With DD-RSH-CAM, we obtain for a neutral Ga vacancy defect (Vac_Ga) (4-fold site) in MgZnGa4O8 (C2/m, #12) (28-site supercell) a total spin moment m_s of the cell of 3 Bohr magnetons and a largest local spin magnetic moment μ_spin of 0.739 Bohr magnetons. With r²SCAN+rVV10, we obtain for the (100) surface of Li2AgAsS4 (I-42m) (8.3 Å film) a surface energy σ of 0.66 J/m2. Calculations on a Lu atom occupying an Y lattice site (Lu_Y) (site 2 of 2) in LaY4Cu5 (P4/mmm, #123) (1 of 16 replaced) with optPBE-vdW yield a D(E) averaged from about 0.4 eV below to about 0.4 eV above E_F of 0.790 states/eV per atom. Calculations on CoPdNi4B2 (Pm, #6) with PBEsol+DMFT yield a highest long-lived on-site d-electron moment in the paramagnetic (PM) phase of 0.764 Bohr magnetons, a maximum equal-time d-shell moment of 1.585 Bohr magnetons and a quasiparticle mass renormalisation of 1.828.